Computed values

* InYRb2I6 (R3): r2SCAN+rVV10 V/N 45.9 Å³/atom
* CuIrTi2 (P4/mmm): DFT (r2SCAN) V/N 14.6 Å³/atom
* UCdK2S4 (P2/m): r2SCAN+rVV10 V/N 25.2 Å³/atom
* Mo2Ti4Si5 (Ibam): DFT (r2SCAN) V/N 14.5 Å³/atom